Q: What does Boltzmann equation in r2SCAN give for the calcium titanium oxide Ca₆TiO₈ (Fm-3m, #225)?
A: The r2SCAN BTE coherent share of κ_lat at 300 K is 6.62 %, the lattice thermal conductivity anisotropy ratio κ_max/κ_min at 300 K (BTE, r2SCAN) is 1.00, the κ_lat along the lowest-conductivity axis (T = 300 K, BTE, r²SCAN) is 7.97 W/mK, the r2SCAN Boltzmann-equation mean phonon linewidth relative to frequency at 300 K is 2.08 % and the isotropic average of the lattice thermal conductivity at 300 K at the r2SCAN level is 7.97 W/mK.